Zr2GeC MAX phase, +1.5% biaxial strain parallel to (0001) / MS2 / theoretical band gap: 0.00 eV
Zr2CoNi (Amm2), -2% uniaxial strain along [001] / r2SCAN / theoretical band gap: 0.00 eV